Simulation summary

PBE0-D3(BJ)/SMD//B3LYP-D4 with no outer waters and a literature proton hydration energy predicts that the aqueous equilibrium C3H6NO2S⁻ ⇌ C3H5NO2S²⁻ + H⁺ (ligand, in any protonation state: L-cysteinate) (remark: the same calculation in ωB97M-V/SMD missed its lab check; the method's mean absolute error on like measurements is 3.8 log units) has a pK_a at 25 °C of 20.5. DLPNO-CCSD(T)/CBS//B3LYP-D4 plus ωB97M-V/SMD solvation with no outer waters and a literature proton hydration energy predicts that MoO2(C2H3O2)(OH)(H2O)2(aq) = MoO3(C2H3O2)⁻ + 2 H2O + H⁺ (ligand, in any protonation state: acetate) (remark: the same calculation in ωB97M-V/SMD missed its lab check; the method's mean absolute error on like measurements is 4.4 log units) has a pK_a at 25 °C of -1.1. ωB97M-V/C-PCM//B3LYP-D4 with no outer waters and a literature proton hydration energy gives the reaction [Cu(C3H4N2)(H2O)5]²⁺ ⇌ [Cu(C3H4N2)(OH)(H2O)3]⁺ + H2O + H⁺ in aqueous solution (ligand, in any protonation state: pyrazole) (remark: the same calculation in ωB97M-V/SMD missed its lab check) a pK_a at 25 °C of 3.7. ωB97M-V/SMD//B3LYP-D4 with no outer waters and a literature proton hydration energy predicts that the acid dissociation C3H8NO3⁺ ⇌ C3H7NO3 + H⁺ in water (ligand, in any protonation state: L-serinate) (remark: this method missed its lab check; the method's mean absolute error on like measurements is 3.0 log units) has a pK_a at 25 °C of 0.0 and a standard free energy of reaction (ΔG°_r, 25 °C) of -0.1 kJ mol⁻¹. PBE0-D3(BJ)/SMD//B3LYP-D4 with no outer waters and a literature proton hydration energy predicts that the deprotonation of [La(HO2)(H2O)7]²⁺ in water to give [La(HO2)(OH)(H2O)6]⁺ and H⁺ (ligand, in any protonation state: peroxide) (remark: the same calculation in ωB97M-V/SMD missed its lab check; the method's mean absolute error on like measurements is 4.1 log units) has a pK_a at 25 °C of 14.2. r²SCAN-D4/SMD//B3LYP-D4 with no outer waters and a literature proton hydration energy predicts that the proton dissociation step [Au(H2O)4]^3+ <=> [Au(OH)(H2O)3]^2+ + H^+ in water (remark: the same calculation in ωB97M-V/SMD missed its lab check; the method's mean absolute error on like measurements is 4.0 log units) has a pK_a at 25 °C of -19.2. r²SCAN-D4/SMD//B3LYP-D4 with no outer waters and a literature proton hydration energy predicts that the aqueous equilibrium [Ga(OH)(H2O)5]²⁺ ⇌ [Ga(OH)2(H2O)4]⁺ + H⁺ (remark: the same calculation in ωB97M-V/SMD missed its lab check; the method's mean absolute error on like measurements is 4.0 log units) has a pK_a at 25 °C of 0.0. DLPNO-CCSD(T)/CBS//B3LYP-D4 plus ωB97M-V/SMD solvation with no outer waters and a literature proton hydration energy gives the deprotonation of [Sn(NH3)2(H2O)2]²⁺ in water to give [Sn(NH3)2(OH)(H2O)]⁺ and H⁺ (remark: the same calculation in ωB97M-V/SMD missed its lab check; the method's mean absolute error on like measurements is 4.4 log units) a pK_a at 25 °C of 1.6. r²SCAN-D4/SMD//B3LYP-D4 with no outer waters and a literature proton hydration energy gives the formation of neutral [In(C3H2O4)(OH)(H2O)3] and H⁺ from the [In(C3H2O4)(H2O)4]⁺ cation in water (ligand, in any protonation state: malonate) (remark: the same calculation in ωB97M-V/SMD missed its lab check; the method's mean absolute error on like measurements is 4.0 log units) a pK_a at 25 °C of 1.1. ωB97M-V/SMD//B3LYP-D4 with 12 explicit outer waters plus a DLPNO-CCSD(T) correction found without them predicts that the aqueous equilibrium C3H4N2 ⇌ C3H3N2⁻ + H⁺ (ligand, in any protonation state: imidazole) (remark: the method's mean absolute error on like measurements is 1.0 log units) has a pK_a at 25 °C of 15.3. PBE0-D3(BJ)/SMD//B3LYP-D4 with 12 explicit outer waters gives the reaction [MnO3(OH)]⁻(aq) ⇌ [MnO4]²⁻(aq) + H⁺(aq) (remark: the same calculation in ωB97M-V/SMD missed its lab check; the method's mean absolute error on like measurements is 2.2 log units; a relaxation didn't converge) a pK_a at 25 °C of 5.8. DLPNO-CCSD(T)/CBS//B3LYP-D4 plus ωB97M-V/SMD solvation with no outer waters and a literature proton hydration energy predicts that the aqueous equilibrium [WO2F(OH)2(H2O)]⁻ ⇌ [WO3F(OH)]²⁻ + H2O + H⁺ (remark: the same calculation in ωB97M-V/SMD missed its lab check; the method's mean absolute error on like measurements is 4.4 log units) has a pK_a at 25 °C of 10.8.